DFT results

We ran vdW-DF-cx on Au7Cu2 in P-62m (remark: doubtful: it includes the strain energy of another functional's geometry) and found that its heat of formation is 0.0 eV atom⁻¹. When a neutral vacancy on the Al sublattice (V_{Al}) (site 1 of 4) in In3Al4P2As5 in Cm (42 atoms/cell) is calculated with DFT-PBEsol, the calculated highest occupied to lowest unoccupied eigenvalue gap is 0.000 eV.